With DD-RSH-CAM, we obtain for interstitial Pd in MgAl2O4 spinel (space group Fd-3m) (remark: the guest may have taken a host atom's site) a shortest Pd–O separation, defect charge +4 of 1.94 Å.